transition-state theory on r2SCAN+rVV10 run on Si(100)-(2×1), with one Cl on each dimer atom, etch step (*Si)2(*SiCl)SiCl + HCl(g) → (*Si)2SiCl2 + *SiHCl (HCl breaking the Si-Si dimer bond; biaxially strained by -2%), 1.14 nm² cell (remark: this method missed its lab check on barriers) finished: log₁₀ of the barrier-crossing rate (s⁻¹ per free site) from the gas phase at 25 °C and 1 Torr = -24.9, log₁₀ of the barrier-crossing rate (s⁻¹ per free site) from the gas phase at 250 °C and 1 Torr = -13.2, log₁₀ of the barrier-crossing rate (s⁻¹ per free site) from the gas phase at 600 °C and 1 Torr = -6.8, log10 of the rate constant in s⁻¹ for reaction from the adsorbed state at 25 °C = -19.0, log10 of the rate constant in s⁻¹ for reaction from the adsorbed state at 250 °C = -6.4
transition-state theory on HSE06-D3(BJ)//r2SCAN+rVV10 run on unrelaxed (coherent) Si0.5Ge0.5(001)-(2×1) layer with the in-plane lattice of Si, −2.0% strain, H-terminated surface, reaction Si3H8(g) + H* → SiH3* + Si2H6(g) (exchange with a surface group; the molecule's Si atom gives one of its own H atoms to the leaving group, and takes the surface's) at a surface Si atom, cell cross-section 2.36 nm² parallel to the surface (remark: not checked against measurements; a higher saddle may lie on the way; one random arrangement of the alloy) finished: log10 r (r in s⁻¹ per free site), from the gas phase at 1 Torr and 400 °C = -9.4, log10 r (r in s⁻¹ per free site), from the gas phase at 1 Torr and 600 °C = -6.9, log10 r (r in s⁻¹ per free site), from the gas phase at 1 Torr and 800 °C = -5.3, log10 r (r in s⁻¹ per free site), from the gas phase at 1 Torr and 1000 °C = -4.1, log10 of the rate constant in s⁻¹ from the adsorbed state at 400 °C = -2.3, log10 of the rate constant in s⁻¹ from the adsorbed state at 600 °C = 1.2
transition-state theory on rev-vdW-DF2//r2SCAN+rVV10 run on α-cristobalite SiO2(101) with 4.9 single silanols per nm², etch step (*O)2SiF2 + CHF3(g) → (*O)SiF3 + *OCHF2 (CHF3 breaking the Si-O back bond; once the site has reacted with 1 HF), 1.63 nm² cell (remark: r2SCAN+rVV10 missed its lab check on barriers) finished: log₁₀ of the barrier-crossing rate (s⁻¹ per free site) from the gas phase at 25 °C and 1 Torr = -33.0, log₁₀ of the barrier-crossing rate (s⁻¹ per free site) from the gas phase at 250 °C and 1 Torr = -18.2, log₁₀ of the barrier-crossing rate (s⁻¹ per free site) from the gas phase at 600 °C and 1 Torr = -10.2, log10 of the rate constant in s⁻¹ for reaction from the adsorbed state at 25 °C = -25.6, log10 of the rate constant in s⁻¹ for reaction from the adsorbed state at 250 °C = -9.7